rhombohedral Lu2CI2 (R-3m, No. 166) / r2SCAN + spin-orbit coupling / r2SCAN gap with SOC: 0.40 eV
cubic Cu2TiZr (Fm-3m, No. 225) / r2SCAN meta-GGA / local magnetic moment on Zr: 0.26 μB / local magnetic moment on Ti: 0.92 μB / local magnetic moment on Cu: 0.09 μB
tetragonal Ir3WTi4 (P4/mmm, No. 123) / r2SCAN meta-GGA / ⟨ε2^inter⟩ (800–2500 nm): 41
Zn3Ga12Al (P-1) / r2SCAN meta-GGA / second-order elastic constant C44: 19.1 GPa / second-order elastic constant C55: 31.1 GPa / second-order elastic constant C66: 28.7 GPa / second-order elastic constant C14: -4.2 GPa / second-order elastic constant C15: 9.7 GPa / second-order elastic constant C16: 14.7 GPa
CaMg3Cu2 (P6/mmm) / r2SCAN meta-GGA / calculated band gap: 0.00 eV
monoclinic TiCrLi2S4 (P2/m, No. 10) / r2SCAN meta-GGA / mean atomic volume: 16.0 Å^3/atom
triclinic In6HgTe4 (P-1, No. 2) / r2SCAN+rVV10 / Hg 5d PDOS per atom integrated over occupied states: 9.9 / mean energy of the filled mercury 5d states measured from the Fermi level: -7.44 eV / In 5s PDOS per atom integrated over occupied states: 1.5 / mean energy of the filled indium 5s states measured from the Fermi level: -4.52 eV / In 5p PDOS per atom integrated over occupied states: 1.6 / Te 5s PDOS per atom integrated over occupied states: 1.7
monoclinic AuKRbP (P2_1/m, No. 11) / r2SCAN+rVV10 / hull distance: 3 meV atom⁻¹ / cohesive energy Ec: 2.84 eV per atom / crystallographic density Dx: 5.09 g/cm3 / DFT+SOC formation energy: -0.563 eV per atom
tetragonal SnTl2Cl5F (I4mm, No. 107) / r2SCAN+rVV10 shifted to the HSE06 gap / zero-frequency electronic refractive index: 1.92 / electronic contribution to the dielectric constant: 3.69 / real refractive index (589 nm): 1.97 / long-wavelength birefringence: 0.001 / Δn at 589 nm: 0.000 / Abbe no.: 30
orthorhombic Au6TiY (Pmm2, No. 25) / r2SCAN meta-GGA / volume scaling exponent of the magnetic moment: 4.78 / bulk modulus under hydrostatic loading: 129 GPa
tetragonal AuAg2Cu (P4mm, No. 99) / r2SCAN meta-GGA / plasma frequency ωp: 8.22 eV / root mean square (RMS) electron velocity on the Fermi surface: 12.4 ×10⁵ m/s / resistivity–mean free path product (ρλ): 9.33 ×10⁻¹⁶ Ω m² / minimum unscreened plasma frequency: 7.99 eV / maximum plasma energy ħω_p: 8.33 eV / product of bulk resistivity and mean free path (ρ0λ) along the optimal axis: 8.92 ×10⁻¹⁶ Ω m²
triclinic C14H15ClO2S (P-1, No. 2) / r2SCAN+rVV10 / ΔEf: -0.15 eV per atom